ordered In0.5Al0.5As (Ima2), neutral Al-on-In antisite (Al_In) (site 1 of 2), simulation box of 32 atoms; HSE06; calculated largest energy gap near the Fermi level: 1.284 eV; calculated gap between the highest occupied and lowest unoccupied levels: 1.284 eV
6R-calcium disilicide (R-3m), (11-20)-oriented surface, 9.7 Å thick layer; r2SCAN; work function Φ: 3.71 eV
MoPt2 (Immm), neutral Pt-on-Mo antisite (Pt_Mo), simulation box of 27 atoms; r2SCAN; density of states N(E) averaged over approximately EF ± 0.4 eV: 0.653 states/eV per atom
FeB-type HfSi (Pnma), (100) surface, 10.4 Å film; PET-MAD-S 1.6 (machine-learned potential); surface formation energy: 2.74 J/m2
ordered Zr0.4Ti0.6N (C2/m), neutral Zr-on-Ti antisite (Zr_Ti) (site 1 of 2), 30-atom supercell, elemental reference states; r2SCAN; formation enthalpy: 0.13 eV
NbNiSi (F-43m), (110) surface, 4.0 Å film; PBE; density of states N(E) averaged over approximately EF ± 0.2 eV: 1.224 states/eV per atom
ordered Cd0.5Zn0.5WO4 (P2), neutral vacancy on the O sublattice (V_O) (site 1 of 4), simulation box of 24 atoms; PBEsol; mean outward relaxation of the nearest neighbours around the defect: -0.219 Å; maximum host-atom displacement Δr_max: 0.856 Å
YScN2, (100) film, ~8 Å thick ({110} of the parent cubic lattice), outermost Y replaced by La; HSE06; ionization potential: 2.70 eV
AgCu2 (P-3m1); PBEsol (remark: doubtful); density of states N(E) averaged over approximately EF ± 0.4 eV: 0.294 states/eV per atom
2H-NbS2 (P63/mmc); optB88-vdW; calculated electronic band gap: 0.00 eV; vs measured: band gap = 0 eV (2H, a metal, no gap)
TiBi2AlO6 (R-3), (11-20)-oriented surface, 11.1 Å thick layer; PBEsol; calculated Eg (direct): 1.034 eV
Hf2CN (P-3m1), (10-10)-oriented surface, 8.2 Å thick layer; LDA; surface formation energy: 2.98 J/m2
ordered W0.5Mo0.5Te2 (Pmma), sheet, 1-layer slab; WC; E_vac − E_CBM: 3.69 eV
hexagonal zinc indium sulfide (P6_3mc), Fe dopant on a Zn site (Fe_Zn), 1-in-6 replacement; PBE+D3(BJ); energy of substitution: 1.03 eV
Zr2SnPtS8 (C2/m), sheet, 2 layers; r2SCAN+D3(BJ); E_vac − E_CBM: 5.38 eV
ordered SrZr0.5Ti0.5O3 (I4/m), Nb dopant on a Zr site (Nb_Zr), 1-in-4 replacement; PBEsol (remark: doubtful); total spin moment ms of the cell: 0.252 Bohr magnetons; largest local spin magnetic moment μ_spin: 0.046 Bohr magnetons
HfSnS4 (C2/m), sheet, N = 2 layers; HSE06; calculated Eg (direct): 1.777 eV
lonsdaleite (carbon), (10-11)-oriented surface, 6.8 Å thick hydrogen-passivated film; PBE0@PBE; ionization potential: 4.47 eV
ordered MoSSe0.5Te0.5 (P3m1), neutral Se-on-Mo antisite (Se_Mo) (next to 3 S and 3 Te), 24-atom supercell, elemental reference states; rev-vdW-DF2; formation enthalpy: 4.27 eV
ordered Hf2TiSi0.5Ge0.5O8 (Pmmm); r2SCAN; CBM effective mass: 1.27 m₀
TiVS4 (P2/m), sheet, 1 layer; LDA (remark: doubtful); largest local spin magnetic moment μ_spin: 0.000 Bohr magnetons
ordered WS1.25Te0.75 (Cm), vanadium dopant on a W site (next to 5 S and 1 Te), 1-in-8 replacement; r2SCAN+D3(BJ); energy of substitution: -0.45 eV
VFeB2 (Amm2), (010)-oriented surface, 6.0 Å thick layer; PBE; work function Φ: 4.45 eV
ordered Ga0.5Al1.5O3 (R3), Si dopant on a Ga site (Si_Ga), 1-in-4 replacement; r2SCAN; energy of substitution: 2.34 eV